According to HSE06, CsHSe (space group No. 11) has a theoretical band gap of 3.67 eV.